Computed values

According to DFT (r2SCAN), a Zn atom (neighbours O at 1.93, 1.98, 1.99 and 2.04 Å; nearest metal Zn at 3.17 Å; 2.86 Å from the defect) at interstitial H (charge 0; as H on metal; nearest metals Zn at 1.7 Å, Zn at 2.4 Å, Ga at 2.6 Å, Zn at 2.9 Å and Ga at 3.0 Å) in Ga-Zn-O in the amorphous phase (Ga:Zn at. ratio 1:1) (remark: a learned potential made the glass; this form is never the stable one in HSE06) has a l = 0 component of the spin population in the atom's PAW augmentation sphere of -0.001 electrons, a p component of the local spin magnetization in the PAW sphere of -0.001 electrons and a nd↑ − nd↓ in the atom's PAW sphere of 0.001 electrons.